First-principles data

With DFT (LDA), we obtain for NiB4 (R-3m) a lowest q = 0 optical phonon frequency ν_opt (minus sign if imaginary) of 297.4 cm⁻¹.